amorphous multicomponent oxide with In, Ga and Zn cations in a mole ratio of 10:1:1, O atom (bonded to 3 In and 1 Zn at 2.13 to 2.24 Å), no defects, quench #2 by r²SCAN with semicore states (remark: such values missed their lab check; a learned potential made the glass) -> oxygen-17 quadrupolar coupling C_Q 1.40 MHz